MACE-MPA-0 (machine-learned potential) gives FeCoPt (space group Imm2) a volume per atom of 13.2 Å³ per atom.